Compound  System  Functional  Softest optical mode frequency at q = 0 (negative if unstable) [cm-1]
CrB-type niobium monoboride  -0.8% biaxial strain in the (001) plane  HSE06  226.1